## GaAl2N2As [P3m1], Hg substituting for Al (site 3 of 4), 1 in 16
optB86b-vdW results
density of states within about 0.4 eV of the Fermi energy: 0.084 states/eV per atom

## Au₃SnP₇ [P2₁/m, #11], antimony on the tin site, site fraction 1/4
GGA-PBEsol results
energy of substitution: 0.92 eV

## Rh₂Au₃Zn₄ (101̄0) [P3̄m1, #164], 11.1 Å thick
HSE results
workfunction: 4.63 eV

## ScGeBiTe₄ [R3m, #160]
HSE results
theoretical band gap: 1.04 eV

## Au₅CuBi₄, (110)-oriented slab, about 12 Å thick, with antimony in place of the outermost bismuth
HSE results
workfunction: 4.65 eV

## ZrIrNi [P2₁/m, #11]
GGA-PBEsol results
density of states within about 0.4 eV of the Fermi energy: 0.765 states/eV per atom

## LiTlZnSe₂ [P3m1, #156], antimony on the selenium site (next to 1 Li and 3 Zn), site fraction 1/12
rVV10 results
remark: doubtful
net μ_spin per cell: 0.351 Bohr magnetons
maximum spin magnetic moment on a single atom: 0.061 Bohr magnetons

## Y₃Cu₂Ag [P4/mmm, #123]
PET-MAD-S 1.6 (machine-learned potential) results
K_0: 69 GPa

## YCo₃NiSn₆ [Cm, #8]
MACE-MPA-0 (machine-learned potential) results
K_0: 96 GPa

## Hf₅ZrC₃N₃ [Amm2, #38], neutral antisite carbon on the nitrogen sublattice (next to 5 Hf and 1 Zr), 24 atoms per supercell, pure elements as reference
GGA-PBEsol results
energy of formation: 1.73 eV

## Pt₂S₃Se [Cm, #8], two-dimensional structure, layer count 1
WC results
theoretical band gap: 1.58 eV

## C15 NbCr2 [Fd-3m], Ga substituting for Nb, 1 in 8
GGA-PBEsol results
density of states within about 0.4 eV of the Fermi energy: 0.902 states/eV per atom